First-principles data

At the LDA level, NaCuSe (Cmcm) shows an average ε∞ of 6.425 and a mean long-wavelength refractive index of 2.535.
According to r2SCAN, tetragonal Cs2PbCl2At2 (I4/mmm) (pressurized to 6 GPa) (remark: doubtful: two programs disagree under PBEsol) has an average ε∞ of 4.529 and a mean long-wavelength refractive index of 2.128.
At the r2SCAN+D3(BJ) level, orthorhombic Al4ZrSiO10 (Amm2) shows an average ε∞ of 3.216 and a mean long-wavelength refractive index of 1.793.
At the AK13 level, hexagonal KAlO2 (P63/mmc) shows an average ε∞ of 2.889, a mean long-wavelength refractive index of 1.700 and an extraordinary minus ordinary refractive index of 0.021. Experimentally, KAlO2 (cubic, Fd-3m) has a refractive index of 1.603 (single crystal, at 589 nm).
At the PBEsol level, tetragonal Sr4Bi2O (I4mm) (remark: doubtful) shows an average ε∞ of 10.01 and a mean long-wavelength refractive index of 3.163.
At the PBEsol level, orthorhombic Mg2Zn2STe3 (Pmm2) (remark: doubtful) shows an average ε∞ of 6.885 and a mean long-wavelength refractive index of 2.624.
According to PBEsol, MgGa2Se4 (Fd-3m) (remark: doubtful) has an average ε∞ of 9.128 and a mean long-wavelength refractive index of 3.021.
At the r2SCAN level, monoclinic K3In2I5 (C2/m) shows an average ε∞ of 3.857 and a mean long-wavelength refractive index of 1.964.
At the r2SCAN+D4 level, tetragonal Cs5AuS2Se (P4/mmm) shows an average ε∞ of 3.124 and a mean long-wavelength refractive index of 1.768.
According to r2SCAN, orthorhombic MgZnSi2O6 (I222) has an average ε∞ of 2.427 and a mean long-wavelength refractive index of 1.558.
According to r2SCAN+D3(BJ)-ATM, MgCdGe2P3As (P1) (+4.5% uniaxial strain along [010]) has an average ε∞ of 10.20 and a mean long-wavelength refractive index of 3.193.
According to PBEsol, monoclinic NaZrO3 (C2/m) has an average ε∞ of 3.875 and a mean long-wavelength refractive index of 1.969.